## Zn2Ir4ZrHf [P4/mmm]
DFT (r2SCAN) results
σ_abs/V for a small spherical nanoparticle in water at λ = 400–700 nm: 13 μm²/μm³
σ_abs/V for a small spherical nanoparticle in water at λ = 700–1350 nm: 3.2 μm²/μm³